First-principles data

HSE12s run on RhCuAl2 (space group Cmme) finished: calculated bandgap = 0.0 eV
LDA (VWN) run on NiCuAl₂ (110) (space group P4/mmm, No. 123), thickness t = 6.1 Å (remark: doubtful: it includes the strain energy of another functional's geometry) finished: surface energy per unit area = 1.6 J/m2